Calculations on Rb$_{5}$Nb$_{4}$VO$_{15}$ (space group P1, no. 1) with DFT (r2SCAN) yield an energy of formation of -2.65 eV per atom.
With DFT (r2SCAN), we obtain for LiTaO$_{3}$ (space group R$\bar{3}$c, no. 167) a bulk modulus of 165 GPa. In the lab, LiTaO3 (R3c) shows a bulk modulus of 125.9 GPa (single crystal, 298 K, constant E, Reuss value from measured single-crystal elastic constants).
With DFT (r2SCAN), we obtain for Hg3Nb2Se4 (space group Imm2) a volume of 24.0 Å³ per atom.
With hybrid DFT (HSE06), we obtain for TlLa$_{5}$S$_{8}$ (space group I$\bar{4}$, no. 82) a calculated least direct gap of 2.55 eV.